First-principles data

wurtzite lanthanum mononitride by GGA-PBEsol -> lowest ω_opt(Γ) (< 0 if imaginary) 89.34 1/cm
Mo₃N₄Ta₃ (P4mm, No. 99) by r²SCAN -> lowest ω_opt(Γ) (< 0 if imaginary) 74.07 1/cm
CuGa₂ (P4/mmm, No. 123), in the unit cell of Al₂Cu by PET-OMat-S (machine-learned potential) -> lowest ω_opt(Γ) (< 0 if imaginary) 25.08 1/cm
hexagonal lanthanum sesquioxide, under biaxial strain of -1.5% in the (0001) plane by PET-OMat-S+D3(BJ) (machine-learned potential) -> lowest ω_opt(Γ) (< 0 if imaginary) 100.8 1/cm